Calculated properties

Within HSE06 with spin–orbit coupling, electrons in Ga2TiO5 (C2/c) is found to have a maximum power factor divided by relaxation time at 300 K of 12 ×10¹⁰ W/(m K² s), a maximum power factor divided by relaxation time at 600 K of 22 ×10¹⁰ W/(m K² s) and a maximum power factor divided by relaxation time at 900 K of 29 ×10¹⁰ W/(m K² s).